When L10 NiCu (-2.4% (001) biaxial strain) is calculated with GGA-PBE (remark: doubtful), the DOS near E$_{F}$ (about ±0.2 eV) is 1.108 states/eV per atom and the mean in-plane normal stress in the tension-positive convention is -5.376 GPa.
When a sheet of TiVS4 (on the lattice of HfVS4) is calculated with r2SCAN+rVV10, the DOS near E$_{F}$ (about ±0.2 eV) is 0.306 states/eV per atom, the spin polarization around the Fermi energy is 92.39 % and the maximum spin magnetic moment on a single atom is 1.231 μB.
We ran DFT-LDA on the titanium palladium platinum germanide Ti$_{4}$PdPt$_{3}$Ge$_{4}$ in P$\bar{4}$3m (remark: doubtful: it includes the strain energy of another functional's geometry) and found that its ΔH$_{f}$ is -0.84 eV/atom.
When NbTi3O8 in C2/m (-2% biaxial strain in the (001) plane) is calculated with PET-OMat-S (machine-learned potential), the cell volume per atom is 10.9 A^3/atom.